{"compound": "polar orthorhombic hafnium oxide", "space_group": "Pca2_1, orthorhombic", "system": "Br(i) diffusion, path: the lowest for long-range travel along one line, charge +1", "method": "PBEsol", "remark": "not checked against measurements", "migration barrier [eV]": 0.78}
{"compound": "bixbyite indium oxide", "space_group": "Ia-3, cubic", "system": "complex of the H interstitial and an O interstitial, charge +1, atom: O with 1 O at 1.49 Å and 3 In at 2.16 to 2.25 Å, bonded to the defect's own O", "method": "PBEsol ΔSCF on r2SCAN geometries", "remark": "such values missed their lab check", "core-level O 1s binding-energy shift (relative to the perfect crystal) [eV]": 2.60}
{"compound": "sublimation 1/2 In2(C8H18As)2(Et)4(s) → InAsC12H28(g) (C8H18As has SMILES CC(C)(C)[As-]C(C)(C)C)", "system": "molecular solid, space group: P2/c, formula units per primitive cell: 2", "method": "rev-vdW-DF2", "remark": "this method missed its lab check on differences between like compounds; this functional's sublimation energies depend on the pseudopotentials", "static sublimation energy (no vibrations) [kJ/mol]": 167.4, "sublimation enthalpy at 298 K (estimated as the static energy minus 2RT) [kJ/mol]": 162.4}
{"compound": "IrH(CO)(ads) → IrH(ads) + CO(ads) on Ir(111)", "method": "r2SCAN+rVV10//rev-vdW-DF2", "remark": "this method puts whole depositions too far uphill", "reaction energy (each species adsorbed separately) [eV]": 0.18}
{"compound": "amorphous In-Ga-Zn oxide (In:Ga:Zn = 1:1:2)", "system": "O atom (bonded to 2 In and 1 Zn; 3.17 Å from the defect) at an O vacancy (charge 0; the missing O was bonded to 1 Ga and 2 Zn; nearest metals Ga at 1.5 Å, Zn at 1.6 Å, Zn at 1.7 Å, Zn at 3.2 Å and Ga at 3.3 Å)", "method": "r²SCAN", "remark": "such values missed their lab check; a learned potential made the glass", "quadrupole coupling C_Q of ¹⁷O [MHz]": 2.90, "field-gradient asymmetry η": 0.65}
{"compound": "InGaZnO4 (amorphous, low density, 5.24 g/cm³)", "system": "O atom (neighbours Ga at 1.84 Å (which has 3 O), Ga at 1.88 Å (4 O), Zn at 2.06 Å (4 O); 2.85 Å from the defect) at an O vacancy (charge +1; the missing O was bonded to 1 Ga and 2 Zn; nearest metals Ga at 1.8 Å, Zn at 2.0 Å, Zn at 2.2 Å, Zn at 3.0 Å and Ga at 3.6 Å)", "method": "LAK on r2SCAN geometries", "remark": "a learned potential made the glass; this form is never the stable one in HSE06", "net s spin on the atom (in its PAW sphere) [electrons]": 0.006, "net p spin on the atom (in its PAW sphere) [electrons]": 0.034}
{"compound": "a-In–Ga–Zn–O with cation ratio In:Ga:Zn = 2:1:1", "system": "H atom (neighbours Zn at 1.72 Å (which has 3 O), In at 2.14 Å (5 O), In at 2.36 Å (5 O), In at 2.44 Å (5 O); nearest O at 2.62 and 2.69 Å) at an O vacancy holding two H (charge +2; as one H on metal and a hydroxyl; the missing O was bonded to 3 In and 1 Zn; nearest metals Zn at 1.8 Å, In at 2.1 Å, In at 2.4 Å, In at 2.4 Å and Ga at 3.8 Å)", "method": "LAK on r2SCAN geometries", "remark": "such values missed their lab check, which had only other elements; a learned potential made the glass", "quadrupole coupling C_Q of ²H [MHz]": 0.027, "field-gradient asymmetry η": 0.27}
{"compound": "Si dangling bond (backed by three O) with added H near the interface of SiO2 on Si(001) (model 2)", "system": "in the amorphous SiO2, 2.6 Å away from interface 1", "method": "HISS", "remark": "one site in one model; a lower structure may be missing; the same calculation in HSE06 missed its lab check", "passivation reaction energy (negative if exothermic) exchanging atoms with H2 molecules (Fermi level at mid-gap of Si) [eV]": -2.06}
{"compound": "the reaction BF* → B* + F* on Mo(110)", "method": "RPBE//rev-vdW-DF2", "activation barrier from the adsorbed reactant [eV]": 1.54}
{"compound": "parallel-stacked 3-layer WSe2 with an AbA BcB AbA sequence", "system": "stacking sequence read from the bottom up, capital letters denote anions", "method": "rev-vdW-DF2", "remark": "not checked against measurements", "lattice constant (fixed at the lone layer's) [Å]": 3.299, "interlayer binding energy (per interface) [meV/Å²]": 22.40, "electrostatic potential step (vacuum above minus below) [mV]": 0.0, "out-of-plane 2D polarization (positive upward) [pC/m]": 0.000}
{"compound": "amorphous In-Ga-Zn oxide (In:Ga:Zn = 2:1:3)", "system": "O atom (bonded to 2 In, 1 Ga and 1 Zn; 3.07 Å from the defect) at an O vacancy holding two H (charge 0; as two H on metals; the missing O was bonded to 1 In, 1 Ga and 2 Zn; nearest metals Ga at 1.9 Å, Zn at 2.1 Å, Zn at 2.1 Å, In at 2.4 Å and Zn at 3.3 Å)", "method": "HSE06 on r2SCAN geometries", "remark": "such values missed their lab check; a learned potential made the glass", "quadrupole coupling C_Q of ¹⁷O [MHz]": -1.63}
{"compound": "amorphous In-Ga-Zn oxide (In:Ga:Zn = 3:2:1)", "system": "O atom (bonded to 1 In, 1 Ga and 1 Zn at 1.81 to 2.05 Å), defect-free, quenched sample 1", "method": "r2SCAN with semicore states", "remark": "such values missed their lab check; a learned potential made the glass", "quadrupole coupling C_Q of ¹⁷O [MHz]": 3.59}
{"compound": "Ag", "space_group": "Fm-3m", "system": "free-standing 1.74 nm thick (110) film, 12 atomic layers, 300 K, current along [001]", "method": "r²SCAN", "remark": "not checked against measurements", "ballistic conductance per width (Fermi level shifted by -0.2 eV) [G₀/nm]": 16.8, "ballistic conductance per width (Fermi level shifted by -0.1 eV) [G₀/nm]": 17.0, "ballistic conductance per width (Fermi level shifted by +0.1 eV) [G₀/nm]": 17.4, "ballistic conductance per width (Fermi level shifted by +0.2 eV) [G₀/nm]": 17.3}
{"compound": "cyclo[C(CH2CH3)(SiH3)CHCHCHCH]* → cyclo[C(CH2CH3)(SiH2)CHCHCHCH]* + H* on Ru/Si-terminated CsCl-type RuSi(110)", "method": "RPBE//rev-vdW-DF2", "remark": "not checked against measurements", "reaction energy (each species adsorbed separately) [eV]": -0.03}
{"compound": "a-Si3N4 surface bearing 4.3 NH2 groups and 4.3 NH groups per nm²", "system": "reaction N-H* + Mo(NMe2)4 → N-Mo(NMe2)3* + HNMe2 (Mo(NMe2)4 = tetrakis(dimethylamido)molybdenum) at a full inhibitor layer of acetic acid (bound by AcOH + NH2* → C2H3O2* + NH3; 4.3 per nm²), less one molecule per cell,, 1.16 nm² of surface per supercell", "method": "r2SCAN+rVV10", "remark": "not checked against measurements; its edge-sharing tetrahedra may be unusually reactive; its electronic state is in doubt; one patch of a glass that a learned potential made; the slab has a lower form", "reaction energy (from the separated reactants to the adsorbed products) [eV]": -0.40}
{"compound": "the gas-phase dissociation WCl3(NH2)⁺ → WCl3⁺ + NH2", "method": "ωB97M-V//ωB97X-D3(BJ)", "remark": "not checked against measurements; a ground state's spin is unsure", "dissociation energy at 0 K [eV]": 4.43}
{"compound": "HfBe2", "space_group": "P6/mmm", "method": "r²SCAN", "remark": "the lattice has imaginary phonons at 295 K in one or more functionals", "lattice constant a [Å]": 3.7779, "lattice constant c [Å]": 3.1696, "expt.": "a = 3.787, c = 3.159 Å (AlB2 type)"}
{"compound": "a-Al2O3 slab with 7.2 surface OH per nm²", "system": "reaction C6H6O3P* + H* → C6H6 + HO3P* at a full inhibitor layer of phenylphosphonic acid (bound by PhPO3H2 + OH* → PC6H6O3* + H2O; 3.6 per nm²), 1.11 nm² of surface per supercell", "method": "transition-state theory on r2SCAN+rVV10", "remark": "this method missed its lab check on layers' densities and losses; a higher saddle may lie on the way; one patch of a glass that a learned potential made; the loss may only thin the layer; the slab has a lower form", "log10 of the net rate per site in s⁻¹, ignoring competing reactions (150 °C)": -18.1, "log10 of the net rate per site in s⁻¹, ignoring competing reactions (250 °C)": -12.2, "log10 of the net rate per site in s⁻¹, ignoring competing reactions (350 °C)": -8.1, "log10 of the net rate per site in s⁻¹, ignoring competing reactions (450 °C)": -5.2}
{"compound": "Co(0001) with adsorbed CH2CO", "method": "rev-vdW-DF2", "zero-point energy change on adsorption [eV]": 0.03, "net Bader charge on the adsorbate [e]": -0.72, "work function change on adsorption (one adsorbate per 0.85 nm²) [eV]": -0.14, "highest harmonic wavenumber of the adsorbate [cm-1]": 3007}
{"compound": "transition state of the gas-phase protolysis Ni(acac)2 + N2H4 → Ni(NH2NH)(acac) + Hacac", "system": "singlet path, step 2 of 2; Hacac: acetylacetone (enol), acac: acetylacetonate", "method": "ωB97X-V", "remark": "spin-contaminated", "H-O distance (bond that the reaction forms) [Å]": 1.24, "H-O Mayer bond order (bond that the reaction forms)": 0.52}
{"compound": "hydroxylated anatase TiO2 (001) surface, 4.7 terminal OH nm⁻²", "system": "etch step HF(g) → F (on 1 Ti) + H (on 1 O) (HF splitting its H-F bond, starting over Ti and O), periodic surface cell, 1.28 nm² in area", "method": "transition-state theory on ωB97M-V//r2SCAN+rVV10", "remark": "not checked against measurements", "log10 of the rate of crossing the barrier in s⁻¹ (from the gas at 1 Torr, per free site, 250 °C)": 4.4, "log10 of the rate of crossing the barrier in s⁻¹ (from the gas at 1 Torr, per free site, 600 °C)": 3.9, "log10 of the rate constant of crossing the barrier in s⁻¹ (from the adsorbed state, 25 °C)": 9.7, "log10 of the rate constant of crossing the barrier in s⁻¹ (from the adsorbed state, 250 °C)": 10.7, "log10 of the rate constant of crossing the barrier in s⁻¹ (from the adsorbed state, 600 °C)": 11.2}
{"compound": "interstitial F in amorphous In-Ga-Zn oxide (In:Ga:Zn = 10:1:1)", "system": "at a site where it rests at charge -1 as a fluoride ion, with F bonded to In at 2.24 Å, Zn at 2.42 Å, In at 2.50 Å, In at 2.64 Å, Fermi level at the conduction band minimum, against ½F2", "method": "HISS", "remark": "a learned potential made the glass; not checked against measurements; one site in one model", "formation energy (charge -1) [eV]": -3.86}
{"compound": "substitutional cadmium impurity at the Σ5 (210)[001] symmetric tilt grain boundary in face-centered cubic aluminum", "system": "boundary area 0.18 nm² per cadmium atom, laterally clamped tension normal to the boundary at 0 K, bicrystal with 32 sites, least width 4.0 Å, boundary spacing 15 Å, clean bicrystal length as gauge length, tension counted positive", "method": "PBEsol", "normal stress (at 0% strain) [GPa]": -2.0, "normal stress (at 3% strain) [GPa]": 1.3, "normal stress (at 6% strain) [GPa]": 3.9, "normal stress (at 9% strain) [GPa]": 5.7, "normal stress (at 12% strain) [GPa]": 7.2, "normal stress (at 15% strain) [GPa]": 8.1}
{"compound": "Mg_Ti–V_O defect complex at the 180° (100) domain wall in tetragonal BaTiO3", "system": "with a and b clamped to SrTiO3, charge 0, defect at (0.5, 0.5, 0.5) and (0.5, 0.5, 0) of the non-polar parent's cell, one defect per 65 Å² of wall", "method": "HSE06 on r2SCAN+rVV10 geometries", "remark": "not checked against measurements; the defect partly reverses its neighbours", "binding energy to the wall (positive if they attract) [eV]": 0.026, "size of its energy difference between the two domains [eV]": 0.039}
{"compound": "tetragonal pentatungsten trisilicide", "space_group": "I4/mcm, tetragonal", "system": "off-center Cl_Si, Wyckoff position 4a of Si", "method": "r²SCAN", "remark": "not checked against measurements", "formation energy relative to that of Cl's most stable site (extreme W-rich limit, where a native defect costs no energy) [eV]": 0.52, "formation energy relative to that of Cl's most stable site (extreme Si-rich limit, where a native defect costs no energy) [eV]": 2.27, "formation energy relative to that of Cl's most stable site (chemical potentials midway between their two extremes) [eV]": 1.34}
{"compound": "a-SiO2 slab with 4.1 surface OH per nm²", "system": "reaction CF3C2H4SH → C3H4F3S* + H* (by S-H scission, opening one of the surface's Si-O bonds), at a gas pressure of 10 Pa, in a 1.45 nm² simulation cell", "method": "transition-state theory on ωB97M-V//r2SCAN+rVV10", "remark": "r2SCAN+rVV10 missed its lab check on sticking probabilities; a lower path may exist; one patch of a glass that a learned potential made; the product can fall back, so it assumes a further step that takes 1 s; the slab has a lower form; with estimated vibrations", "log10 of the net rate per site in s⁻¹, ignoring competing reactions (150 °C)": -12.8, "log10 of the net rate per site in s⁻¹, ignoring competing reactions (250 °C)": -10.7, "log10 of the net rate per site in s⁻¹, ignoring competing reactions (350 °C)": -10.6, "log10 of the net rate per site in s⁻¹, ignoring competing reactions (450 °C)": -11.1}
{"compound": "aqueous-phase [Ni(NH3)(OH)(H2O)4]+", "system": "octahedral, S = 1", "method": "B3LYP-D4/C-PCM with no outer waters", "highest harmonic wavenumber [cm-1]": 3827}
{"compound": "tetragonal Hf-Ni compound Hf2Ni", "space_group": "I4/mcm, tetragonal", "system": "r2SCAN-optimized geometry", "method": "HSE06", "product ρλ of resistivity and mean free path (constant mean free path, along a) [×10⁻¹⁶ Ω m²]": 39.7, "product ρλ of resistivity and mean free path (constant mean free path, along c) [×10⁻¹⁶ Ω m²]": 24.2, "product ρλ of resistivity and mean free path (constant mean free path, from the conductivity's mean over directions) [×10⁻¹⁶ Ω m²]": 32.7}
{"compound": "Si2=N• dangling bond near the Si3N4/polar GaN interfaces", "system": "2.4 Å into the amorphous Si3N4 from interface 2, the N face, (000-1), of GaN against Si3N4, total charge +1, reaction: N-H + H on an anion → bare N + H2", "method": "HSE06", "remark": "one path at one site in one model; not checked against measurements", "forward barrier [eV]": 3.16}
{"compound": "Ru(CH3CH(CH2)CH3)Cl(CO)3* dissociation to RuCl(CO)3* and CH3CH(CH2)CH3* on Al-terminated RuAl(100)", "method": "optB88-vdW//rev-vdW-DF2", "remark": "the same calculation in rev-vdW-DF2 missed its lab check", "activation barrier from the adsorbed reactant [eV]": 0.53}
{"compound": "PH3 bound to hydroxylated monoclinic ZrO2(-111), areal density of bridging OH 4.5/nm²", "system": "coverage 0.75 × 10¹⁴ cm⁻², molecular state", "method": "RPBE-D3//r2SCAN+rVV10", "remark": "not checked against measurements", "adsorption energy (negative if bound) [eV]": -0.51}
{"compound": "aqueous [Si(C6H5O7)(OH)3]²⁻", "system": "trigonal bipyramidal, singlet, ligand bound by 1 alcohol O and 1 carboxyl O, protonated at carboxyl O; ligand, in any protonation state: citrate", "method": "B3LYP-D4/C-PCM with no outer waters", "bond length from Si to the ligand's alcohol O [Å]": 1.701, "bond length from Si to the ligand's carboxyl O [Å]": 1.968, "shortest bond length from Si to hydroxide [Å]": 1.660, "longest bond length from Si to hydroxide [Å]": 1.704}